Computed values

| formula | functional | remark | minimum energy thermochemically required for the reaction at 0 K [eV] |
|---|---|---|---|
| F⁺ fragment ion production via e⁻ + MoF2 → MoF + F⁺ + 2e⁻ in the gas phase | ωB97M-V//ωB97X-D3(BJ) | not checked against measurements | 22.69 |
| gas-phase dissociative ionization e⁻ + SiH2(NsBu2) → SiH(NsBu2)⁺ + H + 2 e⁻ | PBE0-D3(BJ)//ωB97X-D3(BJ) | not checked against measurements | 9.50 |
| the gas-phase dissociative ionization e⁻ + Ir(SiH3)(CO) → Ir(CO) + SiH3⁺ + 2 e⁻ | ωB97M-V//ωB97X-D3(BJ) | not checked against measurements; includes a large, rough spin-orbit shift | 10.69 |
| the gas-phase dissociative electron attachment e⁻ + SeCl(OMe) → SeCl⁻ + OCH3 | r²SCAN-D4//ωB97X-D3(BJ) | not checked against measurements | -0.16 |